DFT results

According to PBEsol on r²SCAN+rVV10 geometries, an unsupported (110) nanosheet comprising 6 cationic layers of orthorhombic Pca21-HfO2 (polar axis c, bare) (remark: not checked against measurements) has a surface energy σ (mean of both faces) of 1.67 J/m2, an energy measured from that of the bulk P21/c monoclinic structure of 691.9 meV per cation, a ΔE_bulk of the parent phase relative to the m-phase (P21/c) of 60.0 meV per cation and an absolute vacuum-level difference between the two surfaces of 0.00 eV.

According to one-shot HSE06 on r²SCAN+rVV10 orbitals and geometries, an m-ZrO2 (-111) slab in vacuum (P21/c, 2 cation layers) (in-plane lattice relaxed, with areas as cut, bare) (remark: not checked against measurements) has a surface energy σ (mean of both faces) of 0.94 J/m2 and an energy measured from that of the bulk P21/c monoclinic structure of 647.4 meV per cation.

At the PBEsol on r²SCAN+rVV10 geometries level, a free-standing (001) film of 6 cation layers cut from non-polar orthorhombic (Pbcn) Hf0.5Zr0.5O2 (indexed on a 5.0 × 5.7 × 5.2 Å cell, Hf and Zr in alternate planes, with 2 H2O taken up on each face per 28 Å² cell) (remark: the same calculation in r2SCAN+rVV10 missed its lab check) shows a surface energy σ (mean of both faces, relative to the crystal and free H2O at 0 K) of -0.31 J/m2 and a mean H2O uptake energy per molecule, relative to the adsorbate-free film (negative if downhill) of -1.674 eV.